Simulation summary

At the HSE12s level, the (010) face of orthorhombic Zr2Ru3PdSi3 (Amm2) (t_film = 16.3 Å) shows a near-Fermi-level density of states (DOS, window half-width ≈ 0.2 eV) of 0.404 states/eV per atom.

According to DFT-PBEsol, orthorhombic Ru5Pt2 (Immm) has a volume of 13.8 A^3/atom.

According to DFT (LDA), the (11-20) surface of BaAuZnIn (R3m) (6.8 Å film) (remark: doubtful) has a near-Fermi-level density of states (DOS, window half-width ≈ 0.2 eV) of 0.718 states/eV per atom.

According to DFT-HSE06, the (001) face of cubic SrNiSi (P213) (t_film = 9.4 Å) (remark: doubtful: it includes the strain energy of another functional's geometry) has an E_surf of 1.16 J/m2.

At the DFT-PBEsol level, As substituting for Si in Mn2IrSi (F-43m) (1 in 8) shows a near-Fermi-level density of states (DOS, window half-width ≈ 0.4 eV) of 0.664 states/eV per atom, a spin polarization near the Fermi level of 81.10 %, a cell spin magnetic moment of 24.99 μ_B and a maximum site-projected spin moment of 2.981 μ_B.

According to DFT-r2SCAN, trigonal ordered In0.5Al0.5Sb (P3m1) has a volume of 32.3 A^3/atom.

At the DFT-PBEsol level, tetragonal Ta2Cr (I4/mmm) shows a C13 of 167.8 GPa, a C33 of 330.7 GPa, a C44 of 29.73 GPa, a Poisson's ratio from the Hill-averaged bulk and shear moduli of 0.403, a polycrystalline longitudinal sound velocity of 4.389 km/s and a v_t (polycrystal) of 1.771 km/s.

According to MS2, orthorhombic ZrTiTaGe2 (Cmmm) (remark: doubtful: it includes the strain energy of another functional's geometry) has a mixing energy relative to Ti2TaGe2 and Zr2TaGe2 in the P4/mbm structure of 20.95 meV per atom.

According to DFT-r2SCAN, a neutral Ti-on-Ge antisite in tetragonal HfTiGe (P4/nmm) (supercell size: 24 atoms) has a near-Fermi-level density of states (DOS, window half-width ≈ 0.4 eV) of 0.782 states/eV per atom.

According to DD-r²SCANH, RbKCuAs (Ama2) has a computed bandgap of 2.24 eV.

At the r²SCAN+D3(BJ)-ATM level, a P atom occupying a Si lattice site in cubic Ca3SiO (Pm-3m) (1 out of 7) shows a ΔE_sub of -0.85 eV.

At the DFT-r2SCAN level, the (11-20) face of hexagonal LaAgPb (P63mc) (t_film = 7.3 Å) shows a mean NN distance of 3.015 angstrom, a z_max − z_min of the slab's atomic positions of 5.401 angstrom and a min. internuclear distance of 2.906 angstrom.

At the r²SCAN+SOC level, the (100) face of monoclinic TaAu5 (C2/m) (t_film = 11.9 Å) shows a near-Fermi-level density of states (DOS, window half-width ≈ 0.2 eV) of 0.398 states/eV per atom.

At the DFT-r2SCAN level, monoclinic Nb6Mo5Pt (C2/m) shows a cell parameter a of 7.879 angstrom, a lattice constant b of 13.65 angstrom and a lattice parameter c of 4.550 angstrom.

At the DFT-PBEsol level, NaLi7O8 (Imm2) (remark: doubtful) shows a conduction-band effective mass of 1.73 mₑ.

At the PET-MAD-S 1.6+D3(BJ) (machine-learned potential) level, monoclinic LiScI4 (C2/m) shows a volume of 33.7 A^3/atom.